{"compound": "PbPd5Si", "space_group": "R3m", "method": "SevenNet-l3i5 (machine-learned potential)", "atomic volume [Å^3/atom]": 17.0}
{"compound": "CuAu-I Al0.5Ga0.5As", "system": "uniaxial strain ∥ [100]: +0.5%", "method": "DFT-r2SCAN", "atomic volume [Å^3/atom]": 22.9}